Computed values

rev-vdW-DF2 run on amorphous SiO₂ surface model (OH coverage = 4.1 nm⁻²), band of the bend of OH bonded to Si (the higher in wavenumber of 2 such; one mode per cell) at the reacting site after the step O-H* + O-Hf(OH)3* → (O)2Hf(OH)2* + H2O (earlier: HfCl4 binds at O-H and loses Cl as HCl, then H2O replaces the grafted group's Cl with OH, releasing HCl (three times)), cell covering 1.5 square nanometres (remark: not checked against measurements; one small patch, and a learned potential made the glass; the product may have lower forms) finished: absolute IR intensity A per cell (E-field perpendicular to the surface) = 1.5 km/mol